Calculated properties

Formula & Symmetry & Case & Functional & Result \\
\hline
CeFe2P2 & #139 & - & r²SCAN & volume 15 Å³ per atom \\
Sb$_3$GaN$_2$As$_2$ & Amm2 & - & PBEsol & volume 19 Å³ per atom \\
K$_2$SrSnTe$_4$ & I-42m & ε_[100] = +0.75%, uniaxial & PBEsol & energy relative to the unstrained cell 0.176 meV/atom; uniaxial stress, positive in tension 0.213 GPa \\
In$_2$ZrF$_6$ & P-3m1 & - & HSE06+BSE & binding energy of the lowest direct exciton 0.950 eV; energy of the lowest bright exciton 3.435 eV; refractive index at 589 nm with excitons 2.205 \\